Simulation summary

- spinel Na2MoO4, Nb-for-Mo substitution, substitution level 1/8: r²SCAN energy of substitution 1.1 eV
- WMo2Si6 [C222]: optB88-vdW (remark: doubtful: it includes the strain energy of another functional's geometry) E_f -0.2 eV atom⁻¹
- HfNbCN [R3m]: PBE cell volume per atom 12 Å^3/atom
- Ta3NbS8, two-dimensional (2D) nanosheet: PET-OMat-S (machine-learned potential) highest Gamma-point phonon wavenumber of the calculated cell 387.3 cm-1